| Formula | Case | Functional | Remark | Binding energy E_b of the ruthenium 3d5/2 level with respect to the Fermi energy after calibration to one experimental line [eV] | Ru 3d5/2 relative binding energy (substrate line set to zero) [eV] |
|---|---|---|---|---|---|
| Ru(0001) with one fcc-bound H atom per top-layer Ru atom | surface Ru atom (bonded to 2 H and 9 Ru; level with the adsorbate-free surface's top heavy atom; one of 3 alike) beside reacted CF3 (turned into CHF3 (with H from the slab, with no bond to the surface)), coverage 0.99 per nm² | RPBE ΔSCF on r²SCAN+rVV10 geometries | its lab check passed, but had no case like this; other products may be lower | 279.75 | -0.24 |